Simulation summary

gaseous Ga(Me-amd), name: (N,N'-dimethylacetamidinato)gallium / binary-encounter-Bethe (BEB) theory on Hartree-Fock orbitals with an ωB97M-V threshold (remark: not checked against measurements) / maximum total electron-impact ionization cross section 17.2 Å² / electron energy at the peak of the ionisation cross section 75 eV
clean amorphous InGaZnO4 surface, O atom (bonded to Ru) of intact adsorbed RuO4, coverage 0.86 × 10¹⁴ cm⁻² / r2SCAN ΔSCF on r2SCAN+rVV10 geometries (remark: its lab check passed, but had no case like this; one small patch, and a learned potential made the glass; less sure, as electrons probably drifted into a level that the hole pulls down) / O 1s BE (vs. E_vac of the adsorbate-free surface, one-point calibration to experiment) 537.17 eV / O 1s binding energy shift relative to the substrate peak 1.14 eV / final-state relaxation term in BE(O 1s) − BE(substrate O 1s) -1.49 eV
gas-phase dissociation Ru(chd) → Ru + chd, chd: 1,3-cyclohexadiene / B2GP-PLYP-D3(BJ)//ωB97X-D3(BJ) (remark: not checked against measurements; an atom's spin-orbit lowering may be too small) / bond strength (BDE, 0 K) 2.62 eV
Mo(111) surface with a 2,4-pentanedionate adlayer, 1.2 nm² cell, acac: acetylacetonate / rev-vdW-DF2 (remark: not checked against measurements) / mean energy of formation per adspecies at a surface density of 0.8 nm⁻², relative to CH4(g), H2O(g) and H2(g) 2.35 eV / mean energy of formation per adspecies at a surface density of 1.7 nm⁻², relative to CH4(g), H2O(g) and H2(g) 2.35 eV / mean energy of formation per adspecies at a surface density of 2.5 nm⁻², relative to CH4(g), H2O(g) and H2(g) 2.58 eV / mean energy of formation per adspecies at a surface density of 3.3 nm⁻², relative to CH4(g), H2O(g) and H2(g) 2.91 eV / mean energy of formation per adspecies at a surface density of 4.2 nm⁻², relative to CH4(g), H2O(g) and H2(g) 3.49 eV
intergranular diffusion of Ni along the Σ9 (221)[1-10] symmetric tilt boundary in fcc Ag / GGA-PBEsol (remark: the same calculation in r2SCAN missed its lab check) / activation energy for migration of the Ni interstitial or interstitialcy along [1-10] 0.59 eV / activation energy for migration of the Ni interstitial or interstitialcy along [11-4] 1.03 eV
amorphous MoO3 with 4.1 OH per nm² (a model of molybdenum's native oxide), tetrakis(dimethylamido)hafnium adsorbed, 1.46 nm² cell / transition-state theory on HSE06-D3(BJ)//r2SCAN+rVV10 (remark: not checked against measurements; an electron probably moves on adsorption; one patch of a glass that a learned potential made) / Arrhenius parameter Ea of molecular desorption at 250 °C 2.03 eV / log10 k_des (k_des in s⁻¹) for desorption of the intact molecule at 150 °C -3.8 / log10 k_des (k_des in s⁻¹) for desorption of the intact molecule at 250 °C 0.8 / log10 k_des (k_des in s⁻¹) for desorption of the intact molecule at 350 °C 4.0 / log10 k_des (k_des in s⁻¹) for desorption of the intact molecule at 450 °C 6.2
conversion of the SiH3OC(CH3)(CHC(CH3)(O)) adsorbate to acetylacetonate and SiH3 adspecies at the Si-terminated (111) face of NiSi2, acac: acetylacetonate / harmonic transition-state theory on rev-vdW-DF2 (remark: this method missed its lab check on barriers; a lower, chelated state may have been missed) / log₁₀ of the forward rate constant kf (s⁻¹) at 200 °C 4.3 / log₁₀ of the forward rate constant kf (s⁻¹) at 300 °C 5.9 / log₁₀ of the forward rate constant kf (s⁻¹) at 400 °C 7.1
OH adsorbed on hydroxylated monoclinic HfO2(001), with 7.6 bridging OH per nm², molecular adsorption, coverage 0.95 nm⁻² / r2SCAN+rVV10 / surface preparation energy (distortion to the adsorption geometry) 0.56 eV / energy cost of distorting the adsorbate from its free geometry to its adsorbed geometry 0.01 eV / interaction energy between the deformed adsorbate and the deformed surface -2.10 eV / nonlocal correlation contribution to the adsorption energy (dispersion) -0.13 eV / zero-point vibrational energy difference upon adsorption 0.13 eV / ω_max of the adsorbate (harmonic) 3797 1/cm